Calculated properties

Calculations on Ba2NiZn (R3m) with DFT (LDA) yield an average volume per atom of 32 A^3/atom. With DFT-PBEsol, we obtain for tetragonal LaOs2Al2B (P4/mmm) a density of states within about 0.2 eV of the Fermi energy of 0.340 states/eV per atom, a Hill-averaged shear modulus GH of 108.8 GPa, a VRH-averaged elastic modulus E of 266.3 GPa, an elastic modulus C11 of 394.3 GPa, an elastic modulus C12 of 96.58 GPa and an elastic modulus C13 of 60.39 GPa. With DFT (LDA), we obtain for rhombohedral BAlN2 (R3m) an average volume per atom of 8 A^3/atom. With PBEsol+U, we obtain for monoclinic CuBOSe (Cc) an average volume per atom of 13 A^3/atom. Calculations on MgSnSiO5 (Cc) with MACE-MPA-0 (machine-learned potential) (remark: without LO-TO splitting) yield a highest-frequency Γ mode without LO–TO splitting of 933 cm⁻¹. Calculations on tetragonal LiKSO4 (I-4) with DFT (LDA) yield an orientationally averaged electronic relative permittivity εr,∞ of 2.114, a n∞ (orientational average) of 1.454 and an extraordinary minus ordinary refractive index of -0.005. Experimentally, LiKSO4 (II, P63) has a size of the birefringence of 0.0006 (at 546.1 nm). Experimentally, LiKSO4 (P63) has a refractive index of 1.471 (single crystal, least principal value, 298 K). With DFT-r2SCAN, we obtain for Cu2AlBiO6 (R3) a mass per unit volume of 7.135 g/cm³, a mean distance to the closest neighbouring atom of 1.969 angstrom, a lattice parameter along the a axis of 5.187 angstrom, a cell length c of 13.76 angstrom and an average distance from the Cu site to its 6 nearest neighbors of 2.098 angstrom. Calculations on rhombohedral La2GaNiO6 (R-3) with HISS yield a largest atomic spin magnetic moment of 1.282 μ_B.